Computed values

Crystal; Symmetry; Functional; Hole mass (harmonic mean over directions) [m_e]
Al4InP2Sb3; Imm2; DFT-LDA; 0.182